Simulation summary

[PBEsol] rhombohedral Ca2Sc3N4 (R-3m): density = 3.49 g/cm³, energy above competing phases = 71 meV/atom, states at Fermi level = 0.09 per eV per atom
[vdW-DF-cx] orthorhombic ThPa2Te3 (Cmcm): density = 10.95 g/cm³, energy above competing phases = 153 meV/atom, states at Fermi level = 1.93 per eV per atom
[r2SCAN] cubic Li6CuH8 (Fm-3m): density = 1.53 g/cm³, cohesive energy = 2.43 eV/atom, states at Fermi level = 0.109 per eV per atom
[r2SCAN] trigonal Mg2HgTe3 (P31): density = 5.10 g/cm³, energy above competing phases = 11 meV/atom, cohesive energy = 2.55 eV/atom
[r2SCAN+rVV10] orthorhombic PbHfSe3 (Pnma): density = 7.74 g/cm³, energy above competing phases = 12 meV/atom, cohesive energy = 4.76 eV/atom
[r2SCAN+rVV10] orthorhombic Ba3SnS (Pnma): density = 4.52 g/cm³, energy above competing phases = 39 meV/atom, cohesive energy = 4.06 eV/atom
[r2SCAN] hexagonal BiO2 (P63/mmc), no spin: density = 3.69 g/cm³, cohesive energy = 3.35 eV/atom, states at Fermi level = 0.017 per eV per atom
[r2SCAN+rVV10] orthorhombic Ge2SbAs3 (Pbam): density = 5.41 g/cm³, energy above competing phases = -1 meV/atom, cohesive energy = 3.40 eV/atom
[r2SCAN+U] monoclinic Na2NiSnO4 (C2/m): density = 5.32 g/cm³, energy above competing phases = 4 meV/atom
[r2SCAN] orthorhombic NbSiB (Cmcm): density = 6.23 g/cm³, energy above competing phases = 40 meV/atom, states at Fermi level = 0.13 per eV per atom
[r2SCAN+U+rVV10] CuBeF4 (P21/c): density = 3.71 g/cm³
[r2SCAN+D4] rhombohedral Bi2S3 (R-3m): density = 6.47 g/cm³, energy above competing phases = 32 meV/atom [observed: Bi2S3 (bismuthinite, Pnma): density = 6.81 g/cm³ (mineral, from specific gravity)]
[r2SCAN] tetragonal Sr2La3C10 (I4/mmm): density = 4.47 g/cm³, energy above competing phases = 32 meV/atom, cohesive energy = 6.32 eV/atom, states at Fermi level = 0.23 per eV per atom
[r2SCAN] orthorhombic BaLa2O4 (Pnma): density = 6.34 g/cm³, energy above competing phases = -13 meV/atom, cohesive energy = 6.47 eV/atom
[r2SCAN+rVV10] monoclinic HgPtO2 (C2/m): density = 12.17 g/cm³, energy above competing phases = 155 meV/atom, cohesive energy = 3.55 eV/atom
[r2SCAN+rVV10] rhombohedral MoOS (R3m): density = 5.63 g/cm³, energy above competing phases = 135 meV/atom, cohesive energy = 5.41 eV/atom
[r2SCAN] trigonal LiZnSc7Ge4Mo12S42 (P3): density = 3.73 g/cm³, cohesive energy = 4.73 eV/atom
[r2SCAN+rVV10] Cs2In2O3 (Pnc2): density = 5.88 g/cm³, cohesive energy = 3.74 eV/atom
[r2SCAN] tetragonal Ag2MgSnS4 (I-42m): density = 4.23 g/cm³, energy above competing phases = 19 meV/atom, cohesive energy = 3.47 eV/atom
[r2SCAN] orthorhombic TiTa5W5B2 (Amm2): density = 16.22 g/cm³, energy above competing phases = 35 meV/atom, cohesive energy = 7.76 eV/atom, states at Fermi level = 0.59 per eV per atom
[r2SCAN] tetragonal CaTiPd2Bi2 (I-42d): density = 8.66 g/cm³, energy above competing phases = -11 meV/atom, cohesive energy = 3.91 eV/atom
[r2SCAN] monoclinic Na2Cd3Si3O10 (C2/c): density = 4.50 g/cm³, energy above competing phases = -11 meV/atom, cohesive energy = 4.98 eV/atom
[vdW-DF3-opt2] orthorhombic Li2InI3 (Cmcm): density = 4.55 g/cm³, energy above competing phases = 25 meV/atom
[r2SCAN] orthorhombic Au4Cd3Zn (Cmmm): density = 13.72 g/cm³, energy above competing phases = -2 meV/atom, cohesive energy = 2.52 eV/atom, states at Fermi level = 0.24 per eV per atom